DFT results

SevenNet-0 (machine-learned potential) gives MgHfNiCu [F-43m] a volume of 15.3 Å³ per atom. TASK gives KCaAs (100) [P4/nmm] (12.7 Å thin film) a calculated smallest direct gap of 2.793 eV.